First-principles data

ordered inverse spinel Zn₂TiO₄, P_Zn (4-fold site), 1 of 8 replaced | PBEsol | net magnetic moment of the simulation cell (spin only): 1 μB | maximum atom-resolved spin moment: 0.278 μB
RhNbO₄, film with its surfaces parallel to the (001) planes, ≈13-Å-thick layer with the outermost O substituted by S, indices in the ordered crystal's lattice basis | TM | valence band maximum below the vacuum level: 5.79 eV
Cd₂SeTe (Pmc2₁, orthorhombic), (110)-oriented surface, film thickness 11.5 Å | vdW-DF3-opt1 | valence band maximum below the vacuum level: 5.65 eV
SrCaTi₂N₄ (P4mm, tetragonal) | r2SCAN | lattice parameter a: 3.839 Å | c: 7.620 Å
La₂SnO₅ (Pbam, orthorhombic) | optB86b-vdW | calculated minimum direct band gap: 2.366 eV
CaY₂ZrO₆ (R3, rhombohedral), Cd_Y (site 2 of 2), 1 of 8 replaced | LDA | net magnetic moment of the simulation cell (spin only): 1 μB | maximum atom-resolved spin moment: 0.156 μB
MnCoAl (P4/nmm) | N12 | magnetic moment per atom: 0.50 Bohr magnetons per atom
Au8InSn2 (C2/m), (100) surface, 7.4 Å film | HSE06 | calculated E_g: 0.00 eV